DFT results

Task: estimate the r2SCAN+SOC + Boltzmann transport with a constant relaxation time result for tetragonal LaPd₂Si₂ in No. 139 (r2SCAN structure) (remark: the same calculation in r2SCAN missed its lab check on Hall coefficients for a constant mean free path).
Answer: ordinary weak-field Hall coefficient at 295 K (negative if electron-like) (field along a) 1.58 ×10⁻¹⁰ m³/C, ordinary weak-field Hall coefficient at 295 K (negative if electron-like) (field along c) -2.23 ×10⁻¹⁰ m³/C and ordinary weak-field Hall coefficient at 295 K (negative if electron-like) (averaged over directions) 0.313 ×10⁻¹⁰ m³/C

Q: What does r2SCAN + Boltzmann transport with a constant mean free path give for γ-Nb₄N₃ (r2SCAN structure) (remark: this method missed its lab check; a component's sign depends on the scattering that is assumed; the bands' parts of the mean Hall coefficient nearly cancel, so unequal scattering could change even its sign)?
A: The ordinary weak-field Hall coefficient at 295 K (negative if electron-like) (field along a) is 0.527 ×10⁻¹⁰ m³/C, the ordinary weak-field Hall coefficient at 295 K (negative if electron-like) (field along c) is -0.121 ×10⁻¹⁰ m³/C and the ordinary weak-field Hall coefficient at 295 K (negative if electron-like) (averaged over directions) is 0.311 ×10⁻¹⁰ m³/C.

Q: What does LAK + Boltzmann transport with a constant mean free path give for orthorhombic K₃Au₅Pb in No. 74 (r2SCAN structure, axes a < c < b) (remark: the same calculation in r2SCAN missed its lab check; a component's sign depends on the scattering that is assumed; so anisotropic that a polycrystal's value can lie far from the mean)?
A: The ordinary weak-field Hall coefficient at 295 K (negative if electron-like) (field along a) is -46.3 ×10⁻¹⁰ m³/C, the ordinary weak-field Hall coefficient at 295 K (negative if electron-like) (field along b) is -4.41 ×10⁻¹⁰ m³/C, the ordinary weak-field Hall coefficient at 295 K (negative if electron-like) (field along c) is -25.2 ×10⁻¹⁰ m³/C and the ordinary weak-field Hall coefficient at 295 K (negative if electron-like) (averaged over directions) is -25.3 ×10⁻¹⁰ m³/C.

Q: What does LAK + Boltzmann transport with a constant relaxation time give for orthorhombic HfNiSi in No. 62 (r2SCAN structure, axes b < a < c) (remark: the same calculation in r2SCAN missed its lab check on Hall coefficients for a constant mean free path; a component's sign depends on the scattering that is assumed)?
A: The ordinary weak-field Hall coefficient at 295 K (negative if electron-like) (field along a) is -178 ×10⁻¹⁰ m³/C, the ordinary weak-field Hall coefficient at 295 K (negative if electron-like) (field along b) is 35.2 ×10⁻¹⁰ m³/C, the ordinary weak-field Hall coefficient at 295 K (negative if electron-like) (field along c) is 86.4 ×10⁻¹⁰ m³/C and the ordinary weak-field Hall coefficient at 295 K (negative if electron-like) (averaged over directions) is -18.8 ×10⁻¹⁰ m³/C.

Task: estimate the r2SCAN+SOC + Boltzmann transport with a constant mean free path result for hexagonal Ni₂SbTe₂ in No. 194 (r2SCAN structure) (remark: the same calculation in r2SCAN missed its lab check; without dispersion, so weakly bound layers or chains may lie too far apart; a component's sign depends on the scattering that is assumed; so anisotropic that a polycrystal's value can lie far from the mean).
Answer: ordinary weak-field Hall coefficient at 295 K (negative if electron-like) (field along a) 0.884 ×10⁻¹⁰ m³/C, ordinary weak-field Hall coefficient at 295 K (negative if electron-like) (field along c) 5.91 ×10⁻¹⁰ m³/C and ordinary weak-field Hall coefficient at 295 K (negative if electron-like) (averaged over directions) 2.56 ×10⁻¹⁰ m³/C

Q: What does PBEsol + Boltzmann transport with a constant relaxation time give for low-temperature covellite (CuS) (r2SCAN structure, axes a < b < c) (remark: the same calculation in r2SCAN missed its lab check on Hall coefficients for a constant mean free path; so anisotropic that a polycrystal's value can lie far from the mean)?
A: The ordinary weak-field Hall coefficient at 295 K (negative if electron-like) (field along a) is 2.63 ×10⁻¹⁰ m³/C, the ordinary weak-field Hall coefficient at 295 K (negative if electron-like) (field along b) is 3.92 ×10⁻¹⁰ m³/C, the ordinary weak-field Hall coefficient at 295 K (negative if electron-like) (field along c) is 6.61 ×10⁻¹⁰ m³/C and the ordinary weak-field Hall coefficient at 295 K (negative if electron-like) (averaged over directions) is 4.38 ×10⁻¹⁰ m³/C.

Q: What does r2SCAN+SOC + Boltzmann transport with a constant relaxation time give for tetragonal NiPdGe in No. 129 (r2SCAN structure) (remark: the same calculation in r2SCAN missed its lab check on Hall coefficients for a constant mean free path; the mean Hall coefficient's sign depends on the scattering that is assumed)?
A: The ordinary weak-field Hall coefficient at 295 K (negative if electron-like) (field along a) is 0.048 ×10⁻¹⁰ m³/C, the ordinary weak-field Hall coefficient at 295 K (negative if electron-like) (field along c) is 0.770 ×10⁻¹⁰ m³/C and the ordinary weak-field Hall coefficient at 295 K (negative if electron-like) (averaged over directions) is 0.289 ×10⁻¹⁰ m³/C.

Task: estimate the r2SCAN + Boltzmann transport with a constant relaxation time result for PdBi in P21/c (r2SCAN structure, axes a < c < b) (remark: this method missed its lab check on Hall coefficients for a constant mean free path).
Answer: ordinary weak-field Hall coefficient at 295 K (negative if electron-like) (averaged over directions) 0.890 ×10⁻¹⁰ m³/C

Task: estimate the LAK + Boltzmann transport with a constant relaxation time result for orthorhombic LuPdGa₂ in No. 63 (r2SCAN structure, axes a < c < b) (remark: the same calculation in r2SCAN missed its lab check on Hall coefficients for a constant mean free path).
Answer: ordinary weak-field Hall coefficient at 295 K (negative if electron-like) (field along a) 2.57 ×10⁻¹⁰ m³/C, ordinary weak-field Hall coefficient at 295 K (negative if electron-like) (field along b) 5.08 ×10⁻¹⁰ m³/C, ordinary weak-field Hall coefficient at 295 K (negative if electron-like) (field along c) 4.00 ×10⁻¹⁰ m³/C and ordinary weak-field Hall coefficient at 295 K (negative if electron-like) (averaged over directions) 3.88 ×10⁻¹⁰ m³/C

Q: What does PBEsol + Boltzmann transport with a constant relaxation time give for orthorhombic HfRhGe in No. 62 (r2SCAN structure, axes b < a < c) (remark: the same calculation in r2SCAN missed its lab check on Hall coefficients for a constant mean free path)?
A: The ordinary weak-field Hall coefficient at 295 K (negative if electron-like) (field along a) is 0.123 ×10⁻¹⁰ m³/C, the ordinary weak-field Hall coefficient at 295 K (negative if electron-like) (field along b) is 2.46 ×10⁻¹⁰ m³/C, the ordinary weak-field Hall coefficient at 295 K (negative if electron-like) (field along c) is 1.87 ×10⁻¹⁰ m³/C and the ordinary weak-field Hall coefficient at 295 K (negative if electron-like) (averaged over directions) is 1.49 ×10⁻¹⁰ m³/C.

Task: estimate the PBEsol + Boltzmann transport with electron-phonon scattering result for D022 Al₃Ta (remark: the same calculation in r2SCAN missed its lab check on Hall coefficients for a constant mean free path; the functionals disagree on the Hall coefficient's sign).
Answer: ordinary weak-field Hall coefficient at 295 K (negative if electron-like) (field along a) -36.6 ×10⁻¹⁰ m³/C, ordinary weak-field Hall coefficient at 295 K (negative if electron-like) (field along c) 74.7 ×10⁻¹⁰ m³/C and ordinary weak-field Hall coefficient at 295 K (negative if electron-like) (averaged over directions) 0.508 ×10⁻¹⁰ m³/C

Q: What does r2SCAN + Boltzmann transport with a constant mean free path give for tetragonal SrAu₂Al₂ in No. 129 (r2SCAN structure) (remark: this method missed its lab check; the mean Hall coefficient's sign depends on the scattering that is assumed; the bands' parts of the mean Hall coefficient nearly cancel, so unequal scattering could change even its sign; so anisotropic that a polycrystal's value can lie far from the mean)?
A: The ordinary weak-field Hall coefficient at 295 K (negative if electron-like) (field along a) is -0.342 ×10⁻¹⁰ m³/C, the ordinary weak-field Hall coefficient at 295 K (negative if electron-like) (field along c) is 0.967 ×10⁻¹⁰ m³/C and the ordinary weak-field Hall coefficient at 295 K (negative if electron-like) (averaged over directions) is 0.094 ×10⁻¹⁰ m³/C.

Task: estimate the r2SCAN+SOC + Boltzmann transport with a constant mean free path result for PtPb4 in P4/nbm (r2SCAN structure) (remark: the same calculation in r2SCAN missed its lab check; the mean Hall coefficient's sign depends on the scattering that is assumed).
Answer: ordinary weak-field Hall coefficient at 295 K (negative if electron-like) (field along a) -4.86 ×10⁻¹⁰ m³/C, ordinary weak-field Hall coefficient at 295 K (negative if electron-like) (field along c) -3.66 ×10⁻¹⁰ m³/C and ordinary weak-field Hall coefficient at 295 K (negative if electron-like) (averaged over directions) -4.46 ×10⁻¹⁰ m³/C

Task: estimate the LAK + Boltzmann transport with a constant relaxation time result for cubic Y₃PbC in No. 221 (r2SCAN structure) (remark: the same calculation in r2SCAN missed its lab check on Hall coefficients for a constant mean free path).
Answer: ordinary weak-field Hall coefficient at 295 K (negative if electron-like) -8.95 ×10⁻¹⁰ m³/C

Task: estimate the RPBE + Boltzmann transport with electron-phonon scattering result for cubic AgAuZn₂ in No. 225 (remark: the same calculation in r2SCAN missed its lab check on Hall coefficients for a constant mean free path).
Answer: ordinary weak-field Hall coefficient at 295 K (negative if electron-like) 0.455 ×10⁻¹⁰ m³/C and phonon-limited Hall mobility at 295 K 5.3 cm²/(V s)

Task: estimate the r2SCAN + Boltzmann transport with electron-phonon scattering result for Ru3Al2B2 in Cmmm (axes c < a < b) (remark: this method missed its lab check on Hall coefficients for a constant mean free path; the phonons aren't converged).
Answer: ordinary weak-field Hall coefficient at 295 K (negative if electron-like) (field along a) 3.34 ×10⁻¹⁰ m³/C, ordinary weak-field Hall coefficient at 295 K (negative if electron-like) (field along b) 23.0 ×10⁻¹⁰ m³/C, ordinary weak-field Hall coefficient at 295 K (negative if electron-like) (field along c) 7.29 ×10⁻¹⁰ m³/C, ordinary weak-field Hall coefficient at 295 K (negative if electron-like) (averaged over directions) 11.2 ×10⁻¹⁰ m³/C and phonon-limited Hall mobility at 295 K (from the means over directions) 25 cm²/(V s)